First-principles data

compound & space group & case & functional & remark & result \\
\hline
Sc2SbAsO8 & #2 & - & r2SCAN meta-GGA & doubtful: two programs disagree under PBEsol & calculated band gap 2.72 eV \\
HfTiCu(110) surface & #107 & 6.4 Å thick layer & AM05 & - & density of states within about 0.2 eV of the Fermi level 1.485 states/eV per atom \\